Computed values

LDA predicts that the neutral Snᵢ defect in Sn₄TaTi [I4/mcm] (24-site supercell) has a N(E) within ~0.4 eV of EF of 0.559 states/eV per atom.
PBEsol gives Ru₂MoZr₃Si₃ [Amm2] an atomic volume of 15.8 Å3/atom.
r2SCAN gives Pd substituting for Pt (next to 8 Ag and 4 Pt) in Pt5Ag6 [Cm] (1 in 15) a N(E) within ~0.4 eV of EF of 0.491 states/eV per atom.
PBEsol predicts that a (110) film of PdAu8 (about 12 Å thick ({100} on the underlying cubic axes), with Li for the outermost Au) has a nearest-neighbor distance averaged over all atoms of 2.659 Å, a geometric thickness (center to center of the outermost atoms) of 9.363 Å and a substituent–host nearest-neighbor distance in the film of 2.543 Å.
HSE06 gives the ordered In₀.₅Al₀.₅Se(010) surface [C2/c] (slab thickness = 12.1 Å) a computed band gap of 0.94 eV.
PBEsol predicts that Nb substituting for Cu in CuPN2 [I-42d] (1 in 10) has a substitution energy of 3.11 eV.
WC predicts that the (110) surface of CaBi [P4/mmm] (10.5 Å film) (remark: doubtful: it includes the strain energy of another functional's geometry) has a specific surface energy of 0.48 J m⁻².
HISS gives the IrPbNaH₆(110) surface [F4̄3m] (slab thickness = 5.2 Å) an electron affinity of 2.41 eV.
r2SCAN predicts that a (11-20) film of PbYbLi (slab thickness of about 10 Å) has a workfunction of 3.49 eV.
HSE06 predicts that the Mo₃BaSe₃(0001) surface [P6₃/m] (slab thickness = 11.2 Å) has a workfunction of 3.07 eV.
LDA predicts that the (110) surface of Mg3PtAu2 [P4/mmm] (9.0 Å film) has a workfunction of 4.35 eV.
r2SCAN predicts that BaInTeO6 [P312] has a lattice parameter a of 5.474 Å, a unit-cell edge length c of 5.655 Å, a ρ_calc of 5.383 g/cm³, a nearest-neighbor distance averaged over all atoms of 2.040 Å and a shortest interatomic contact of 1.929 Å.